HSE06 with spin–orbit coupling gives As4 Cd1 In2 Sn1 (space group No. 121) an intrinsic Seebeck coefficient along the a axis at 300 K of -432 uV/K, an intrinsic Seebeck coefficient along the a axis at 600 K of -210 uV/K, an intrinsic Seebeck coefficient along the a axis at 900 K of -142 uV/K, an intrinsic c-axis thermopower at 300 K of -423 uV/K, an intrinsic c-axis thermopower at 600 K of -210 uV/K and an intrinsic c-axis thermopower at 900 K of -141 uV/K.